Ga3Al3Sb2PAs3 in Cm, -3% uniaxial strain along [100] by PBEsol => conduction-band effective mass 0.23 m₀
Ba₂SrMgTe₄ in P2/m by PBEsol (remark: doubtful) => conduction-band effective mass 0.37 m₀